formula, symmetry, case, method, energy of substitution [eV]
Cu3AsTe4, Pmn2_1, "Al on the As site, sublattice concentration 1/4", DFT (r2SCAN), -1.69